compound	symmetry	method	remark	energy of mixing from YLuSc2O6 and YLuAl2O6 in the R3 structure [meV/atom]
AlScLuYO6	#146	LAK	doubtful: it includes the strain energy of another functional's geometry	-7.064